First-principles data

amorphous Al2O3 on amorphous InGaZn4O7, Ga atom (bonded to 3 O at 1.88 to 2.06 Å and 1 Zn at 2.38 Å; 1.7 Å from the defect's centre; 2.2 Å into the amorphous InGaZn4O7 from the interface) at an O vacancy (charge 0; 1.0 Å into the amorphous InGaZn4O7 from the interface) in a stack by HSE06 (remark: one small model of the interface; includes a wider rearrangement of the stack; atoms move off their sites) → intrinsic-atomic-orbital (IAO) charge of Ga (ground state) 0.32 e
Al2O3-covered GaN(0001), Ga atom (bonded to 1 O at 1.91 Å and 3 N at 1.93 to 1.94 Å; bonded to the added O; 1.7 Å into the GaN from the interface at the N face (000-1) of GaN) at an N dangling bond (backed by three Ga) with O in place of the N (charge 0; 1.2 Å into the GaN from the interface at the N face (000-1) of GaN) in a stack by HSE06 (remark: one small model of the interface; the glass has partly ordered) → intrinsic-atomic-orbital (IAO) charge of Ga (ground state) 0.93 e
amorphous Al2O3 on amorphous InGaZnO4, Ga atom (bonded to 1 N at 1.78 Å and 2 O at 1.78 to 1.79 Å; bonded to the added N; 0.8 Å into the amorphous InGaZnO4 from the interface) at an O vacancy with 2 N in place of 2 O beside it (charge 0; 0.6 Å into the amorphous InGaZnO4 from the interface) in a stack by HSE06 (remark: one small model of the interface; includes a wider rearrangement of the stack) → intrinsic-atomic-orbital (IAO) charge of Ga (ground state) 1.10 e
Al2SiO5-covered GaN(0001), Ga atom (bonded to 4 N at 1.86 to 1.98 Å; 1.9 Å from the defect's centre; 1.7 Å into the GaN from the interface at the N face (000-1) of GaN) at an N dangling bond (backed by three Ga) (charge -1; 1.1 Å into the GaN from the interface at the N face (000-1) of GaN) in a stack by HSE06 (remark: one small model of the interface) → intrinsic-atomic-orbital (IAO) charge of Ga (ground state) 0.84 e